First-principles data

- Na$_5$AuBr$_2$Cl$_2$ in No. 12: SCAN (remark: doubtful: it includes the strain energy of another functional's geometry) enthalpy of mixing ΔH$_{mix}$ from the C2/m end members Na$_5$AuCl$_4$ and Na$_5$AuBr$_4$ 3.715 meV per atom
- Na$_5$AuBrCl$_3$ in No. 8: SOGGA enthalpy of mixing ΔH$_{mix}$ from the C2/m end members Na$_5$AuCl$_4$ and Na$_5$AuBr$_4$ 1.974 meV per atom